First-principles data

GaPt3La2Si4 in #21, Sr_{La}, substituted fraction x = 1/6 by HSE06 -> DOS within ~0.4 eV of E_F 0.270 states/eV per atom
TeS in #5 by RPA@r2SCAN (remark: doubtful: the cell and its end members may not have kept one structure) -> enthalpy of mixing ΔH_mix with respect to pure P3221 sulfur and P3221 tellurium 12.15 meV per atom
ScYN2 in #47, V_{Sc}⁰ (site 2 of 2), periodic cell with 24 atoms by HSEsol (remark: doubtful: the moment doesn't fit the electron count, so bands are partly filled on this k-mesh) -> calculated maximum gap around the Fermi energy 0.365 eV, calculated energy gap between occupied and unoccupied states 0.000 eV, cell spin magnetic moment 2.727 Bohr magnetons, largest atomic spin magnetic moment 0.372 Bohr magnetons
Ir2Si in #225, (311) facet, 11.8 Å thick film by HSEsol -> electron work function 4.9 eV